Computed values

Within r2SCAN+rVV10, Ba2GaSbO6 [Fm-3m] is found to have a mass density of 7.20 g/cc, an energy relative to competing phases of -53 meV/atom and a cohesion energy of 5.25 eV/atom. orthorhombic CsPO3 [Pnma] was studied in DFT-r2SCAN, where its mass density equals 3.55 g/cc, its energy relative to competing phases equals 13 meV/atom and its cohesion energy equals 4.96 eV/atom. Within DFT-r2SCAN, tetragonal ThCu2P2 [P4/nmm] is found to have a mass density of 8.53 g/cc, a cohesion energy of 4.78 eV/atom and a total density of states (TDOS) at EF of 0.374 per eV per atom. hexagonal NpB2 [P6/mmm] was studied in DFT-PBE, where its mass density equals 13.13 g/cc, its energy relative to competing phases equals -62 meV/atom, its cohesion energy equals 6.32 eV/atom and its total density of states (TDOS) at EF equals 0.74 per eV per atom. As measured, it has a density of 12.47 g/cm³ (hexagonal, theoretical density from lattice).